Calculated properties

With DFT (LDA), we obtain for Pd2Nb [Cmcm, #63] a density of states within about 0.2 eV of the Fermi level of 0.860 states/eV per atom. With DFT-r2SCAN, we obtain for Tl2OsTi [F-43m, #216] a density of states within about 0.2 eV of the Fermi level of 0.718 states/eV per atom and a mean Fermi velocity of 2.960 10⁵ m/s. Calculations on A15 GaV3 ([110]–[001] shear strain: +5.4%) with OFR2 yield a density of states within about 0.2 eV of the Fermi level of 1.595 states/eV per atom, an energy relative to the unstrained cell of 1.469 meV/atom and a shear stress of 1.257 GPa. With rSCAN, we obtain for WC-type MoN [P-6m2] a density of states within about 0.2 eV of the Fermi level of 0.538 states/eV per atom and a mean Fermi velocity of 6.362 10⁵ m/s. With DFT-PBEsol, we obtain for Fe5Hf [F-43m, #216] ([110] axis strained uniaxially by +3.6%) a density of states within about 0.2 eV of the Fermi level of 0.835 states/eV per atom, a spin polarisation near the Fermi level of -21.07 %, a largest spin moment on one atom of 2.846 μB, an energy relative to the unstrained cell of 11.06 meV/atom and a uniaxial stress, positive in tension of 7.979 GPa. Calculations on NiSnSb [F-43m, #216] with DFT-HSE06 yield a density of states within about 0.2 eV of the Fermi level of 0.522 states/eV per atom and a mean Fermi velocity of 7.881 10⁵ m/s. Calculations on CuCoWTi [Pmmm, #47] with DFT-HSE06 yield a density of states within about 0.2 eV of the Fermi level of 0.623 states/eV per atom, a mean Fermi velocity of 4.672 10⁵ m/s, a shear modulus (Hill average) of 74.32 GPa, a Young's modulus (Hill average) of 199.8 GPa, a Poisson's ratio (Hill average) of 0.344 and a longitudinal speed of sound in a polycrystal of 5.286 km/s. With DFT-PBEsol, we obtain for SnZnCuBa [R3m, #160] a density of states within about 0.2 eV of the Fermi level of 0.595 states/eV per atom, a mean Fermi velocity of 4.506 10⁵ m/s, a shear modulus (Hill average) of 17.64 GPa, a Young's modulus (Hill average) of 46.99 GPa, an elastic constant C11 of 86.90 GPa and an elastic constant C12 of 50.46 GPa.